DFT results

- FrRbAg2Te2 (P-3m1): PET-MAD-S 1.6+D3(BJ) (machine-learned potential) average volume per atom 35.9 Å³/atom
- Hf2ZrGa3Al6 (Fmmm), (001) biaxial strain, ε = +1.6%: r2SCAN cell parameter a 5.592 Å, unit-cell edge length b 9.196 Å, length of lattice vector c 16.48 Å, calculated density 6.423 g cm⁻³, mean nearest-neighbour distance 2.742 Å, shortest bond length from Al to its first coordination sphere 2.741 Å
- LaY3Co4 (Imm2): PBEsol magnetic moment per atom 0.27 μB per atom
- AuPS2 (Cm), +1.6% [001] uniaxial strain: r2SCAN+D3(BJ) average volume per atom 21.8 Å³/atom
- Mg2Ga (P4/nmm), with the lattice vectors of Mg2Si: HSE12s theoretical VBM–CBM gap 0.00 eV
- TiPt6Pd (P4/mmm), at 10 gigapascals: PBEsol average volume per atom 14.3 Å³/atom
- AgLi2LaP2 (P-3m1), +3% strain along the [0001] axis, no transverse cell relaxation: TASK theoretical min. direct gap 1.183 eV
- half-Heusler TaPtGa: r2SCAN electron effective mass 0.22 mₑ
- HfSSe (P3m1), +2% equibiaxial strain in (0001), other strain components zero: PET-OMAD-S+D3(BJ) (machine-learned potential) (remark: without LO-TO splitting) maximum zone-center phonon frequency (no LO-TO splitting) 310 cm⁻¹
- FrCoF6 (R-3): r2SCAN+rVV10 magnetic moment per atom 0.25 μB per atom
- TaNbCo4Al6 (I4/mmm): optPBE-vdW ΔEf -0.49 eV/atom
- La10CuAu (I4/mmm): BEEF-vdW ΔEf -0.15 eV/atom
- La2ScCu (P4mm): vdW-DF theoretical VBM–CBM gap 0.00 eV
- rutile GeO2: r2SCAN lowest Γ-point phonon frequency excluding acoustic modes (imaginary reported as negative) 166.1 cm⁻¹
- Au2CrInO4 (C2/m): PBEsol (remark: not the ground state) K0 156 GPa
- PbMoF6 (R-3): vdW-DF (remark: doubtful: it relaxed to a cell whose proportions differ from the given one's by over 8%) DOS near EF (about ±0.2 eV) 0.687 states/eV per atom, spin polarisation of the electronic states near the Fermi level 100 %, highest spin magnetic moment among all atomic sites 1.591 μ_B
- MgMnPt4Au2N2 (I4/mmm): OFR2 (remark: not the ground state) magnetic moment per atom 0.37 μB per atom
- Fr4K2I5Br (C2/m): r2SCAN calculated density 4.292 g cm⁻³, mean nearest-neighbour distance 3.701 Å, cell parameter a 28.12 Å, unit-cell edge length b 5.322 Å, length of lattice vector c 9.221 Å, conventional-cell β 109.1 °
- Cd2Zn3S2Te3 (R3m), (0001) biaxial strain, ε = +2.4%: PET-OMat-S+D3(BJ) (machine-learned potential) (remark: without LO-TO splitting) maximum zone-center phonon frequency (no LO-TO splitting) 306 cm⁻¹
- In4AsP3 (Pm-3m): PBEsol K0 80 GPa
- KTiF5 (Immm): LDA average volume per atom 16.8 Å³/atom
- YScAl2N4 (P4mm): r2SCAN+D3(BJ)-ATM lowest Γ-point phonon frequency excluding acoustic modes (imaginary reported as negative) -230.0 cm⁻¹
- MoSTe (R3m): PBEsol on HSE06 bands+SOC electron mobility averaged over all directions at 300 K 100.7 cm² V⁻¹ s⁻¹, electron mobility perpendicular to the c axis at 300 K 98.24 cm² V⁻¹ s⁻¹, electron mobility μe in the c direction at 300 K 105.5 cm² V⁻¹ s⁻¹, average electron mobility μe parallel to the strain plane at 300 K 98.24 cm² V⁻¹ s⁻¹, cross-plane electron mobility (normal to the strained plane, 300 K) 105.5 cm² V⁻¹ s⁻¹, μp at 300 K (isotropic average) 121.4 cm² V⁻¹ s⁻¹
- Tl3VSeS3 (R3m): PET-OMat-S (machine-learned potential) polycrystalline transverse sound velocity 1.027 km s⁻¹, θD^el 111.8 K
- CdPb2Zn2Se5 (R3m): r2SCAN electron effective mass 0.64 mₑ
- Cu2InAlSe4 (I-42m): r2SCAN average volume per atom 23.0 Å³/atom
- MnPbO3 (R-3): r2SCAN average volume per atom 15.8 Å³/atom
- Pt2CuAl (P4mm): EAM (force field) lowest Γ-point phonon frequency excluding acoustic modes (imaginary reported as negative) 99.70 cm⁻¹
- TaW5 (Cmmm): r2SCAN ΔEf -0.07 eV/atom
- BaY3Al8 (P3m1): PET-OMat-S (machine-learned potential) C44 50.12 GPa, Poisson's ratio νH in the Hill approximation 0.199, polycrystalline longitudinal sound velocity 5.743 km s⁻¹, polycrystalline transverse sound velocity 3.519 km s⁻¹, θD^el 414.8 K
- MgCN2 (I-4m2): PET-OMat-S (machine-learned potential) ΔEf -0.63 eV/atom [experiment: MgCN2 (R-3m): formation enthalpy -60.3 kcal/mol (298 K)]
- CaAuZn2Sn (I4mm), on the lattice of CaAuZn2Ge: HSE06 lowest Γ-point phonon frequency excluding acoustic modes (imaginary reported as negative) 49.96 cm⁻¹